First-principles data

HISS gives an N vacancy in the near-interface region of Si3N4 on polar-face Al0.25Ga0.75N (3.7 Å into amorphous Si3N4 from interface 2 (N face, (000-1), of Al0.25Ga0.75N), site bonded to 3 Si) (remark: one site in one model; a metastable level in HSE06; includes a wider rearrangement of the stack; the carrier is trapped on other atoms nearby; not converged with the cell's size; the same calculation in HSE06 missed its lab check) a +1/0 CTL relative to the Al0.25Ga0.75N VBM of 1.43 eV.